Simulation summary

WC predicts that Sr2TiTaO6 (P4/mmm) has a mean atomic volume of 12.4 Å^3/atom.

r2SCAN+D3(BJ) predicts that Al8Se7S (Pm) has a mean atomic volume of 24.5 Å^3/atom.

PBE predicts that Al3Sc2BN6 (No. 8) has a mean atomic volume of 10.9 Å^3/atom.

PET-OMat-S (machine-learned potential) predicts that Al4P2AsSb (No. 25) (biaxially strained by -2% in the (010) plane) has a mean atomic volume of 23.0 Å^3/atom.